Calculated properties

When Si2C3 in C2/m (+2% uniaxial strain along [100], other dimensions held) is calculated with GLLB-SC, the hole mass (harmonic mean over directions) is 0.431 m_e.

We ran GGA-PBEsol on K3MgP2Rb in R3m and found that its hole mass (harmonic mean over directions) is 2.295 m_e.

We ran revTPSS on NbO4Tl in P2/c (in the unit cell of InNbO4) (remark: doubtful) and found that its hole mass (harmonic mean over directions) is 1.157 m_e.

We ran rev-vdW-DF2 on C4H3OsO4P in Cc (in the unit cell of C4H3FeO4P) (remark: doubtful) and found that its hole mass (harmonic mean over directions) is 4.777 m_e.

We ran GGA-PBEsol on BaLi4Se3 in Cmcm and found that its hole mass (harmonic mean over directions) is 0.665 m_e.

When CaTiN2O8 in C2/m is calculated with GGA-PBEsol (remark: doubtful), the hole mass (harmonic mean over directions) is 2.011 m_e.

We ran r²SCAN on an isolated sheet of ordered In0.5Ga0.5S0.5Se0.5 (-0.75% in-plane biaxial strain) and found that its hole mass (harmonic mean over directions) is 0.678 m_e, its energy relative to the unstrained cell is 0.922 meV/atom and its mean in-plane stress, positive in tension is -0.336 N/m.

When Br2IK in P6_3/mmc is calculated with r²SCAN, the hole mass (harmonic mean over directions) is 1.994 m_e, the elastic constant C11 is 8.64 GPa, the elastic constant C12 is 6.15 GPa, the elastic constant C13 is 9.53 GPa and the elastic constant C33 is 24.58 GPa.

We ran r2SCAN+rVV10 on Y4Al3N7 in R3m and found that its hole mass (harmonic mean over directions) is 0.475 m_e.

We ran MN15-L on Pb2SrTe3 in P-3m1 and found that its hole mass (harmonic mean over directions) is 0.290 m_e and its median energy of the optical transitions is 3.231 eV.

When S8Sn3Ti in P3m1 is calculated with r2SCAN+D3(BJ), the hole mass (harmonic mean over directions) is 1.433 m_e.

We ran GGA-PBEsol on ordered Sn0.5Ge0.5Sc2Te4 in R3m and found that its hole mass (harmonic mean over directions) is 0.561 m_e.

In experiments on ZnTe (F-43m), the hole mass is 0.6 m_e (300 K). We ran LDA on hexagonal zinc telluride in P6_3mc and found that its hole mass (harmonic mean over directions) is 0.228 m_e.

We ran r²SCAN on N6Sr in P2_1/m and found that its hole mass (harmonic mean over directions) is 3.348 m_e, its shear modulus (Hill average) is 15.04 GPa, its Young's modulus (Hill average) is 40.69 GPa, its Poisson's ratio (Hill average) is 0.352 and its longitudinal speed of sound in a polycrystal is 4.812 km/s.

We ran LDA on MgPSbSn in I2_12_12_1 and found that its hole mass (harmonic mean over directions) is 0.130 m_e.

When YScO4 in Cm (-0.5% biaxial strain in the (001) plane) is calculated with GGA-PBEsol, the hole mass (harmonic mean over directions) is 1.862 m_e, the energy relative to the unstrained cell is 0.563 meV/atom and the mean in-plane stress, positive in tension is -1.343 GPa.

When AgAuS4SiZn in I-4 (under biaxial strain of +2% in the (001) plane, other dimensions fixed) is calculated with r²SCAN (remark: doubtful), the hole mass (harmonic mean over directions) is 1.052 m_e.

We ran HSE06+D3 on C4H4O2 in P2_1 (external pressure of 1 GPa) (remark: doubtful: two programs disagree under rVV10) and found that its hole mass (harmonic mean over directions) is 2.529 m_e.

We ran rev-vdW-DF2 on sulfur dioxide (SO2) in Aea2 (external pressure of 3 GPa) and found that its hole mass (harmonic mean over directions) is 1.570 m_e.

We ran r2SCAN+rVV10 on InGeS3 in P-31m and found that its hole mass (harmonic mean over directions) is 1.227 m_e.

We ran LDA on Zr2SnSSe5 in P3m1 (remark: doubtful: the gap is so narrow that the bands may be inverted) and found that its hole mass (harmonic mean over directions) is 0.260 m_e.

When CdPb3SSe3 in Imm2 (+2% [100] uniaxial strain, lateral dimensions fixed) is calculated with mTASK, the hole mass (harmonic mean over directions) is 0.278 m_e.

When cubic calcium metasilicate perovskite in Pm-3m is calculated with GGA-PBEsol, the hole mass (harmonic mean over directions) is 0.862 m_e.

When BiO6SbSr2 in R-3 (external pressure of 8 GPa) is calculated with rSCAN, the hole mass (harmonic mean over directions) is 1.029 m_e.

When ordered Cd0.75Mg0.25S0.5Te0.5 in Pmm2 ((100) plane strained biaxially by -1.6%) is calculated with GGA-PBEsol, the hole mass (harmonic mean over directions) is 0.246 m_e, the energy relative to the unstrained cell is 3.588 meV/atom and the mean in-plane stress, positive in tension is -1.145 GPa.

When Ba2PbTiO6 in Fm-3m is calculated with WC, the hole mass (harmonic mean over directions) is 1.126 m_e.

When alpha-nickel molybdate ((001) plane strained biaxially by +0.8%) is calculated with GGA-PBEsol (remark: doubtful), the hole mass (harmonic mean over directions) is 3.975 m_e.

We ran r²SCAN on Al7P2AsSb4 in R3m and found that its hole mass (harmonic mean over directions) is 0.295 m_e.

When langasite-type Al3Ca3NbO14Si2 is calculated with GGA-PBEsol (remark: doubtful), the hole mass (harmonic mean over directions) is 2.961 m_e.

When AuCs3Ge4 in Pmmn is calculated with LDA, the hole mass (harmonic mean over directions) is 0.438 m_e.

When C18H12N2O2 in C2 is calculated with rVV10 (remark: doubtful), the hole mass (harmonic mean over directions) is 4.301 m_e.

We ran GGA-PBEsol on As2Ba2Mg in Cmc2_1 and found that its hole mass (harmonic mean over directions) is 0.377 m_e.